DFT results

Formula & Theory & Remark & Result \\
\hline
a-Si0.51La0.36Al0.13O1.755 & DFT (r2SCAN) & a learned potential made the glass & static dielectric constant 11.3 \\
a-Si0.36Ca0.35Al0.29O1.505 & r2SCAN+rVV10 & a learned potential made the glass & density 2.816 g/cm³; Young's modulus 85.1 GPa; mean coordination of the cations 4.83; mean bond length 2.012 Å; formation energy -3.22 eV/atom \\
amorphous Si52N48 at 2.501 g/cm³ & r2SCAN+rVV10 & a learned potential made the glass & Young's modulus 171 GPa; mean bond length 1.866 Å; formation energy -0.776 eV/atom; pressure -5.5 GPa \\
a-Ta0.58Ba0.34Al0.08O1.91 & r2SCAN+rVV10 & a learned potential made the glass & density 6.739 g/cm³; Young's modulus 66.2 GPa; mean coordination of the cations 6.35; mean bond length 2.323 Å; formation energy -3.20 eV/atom \\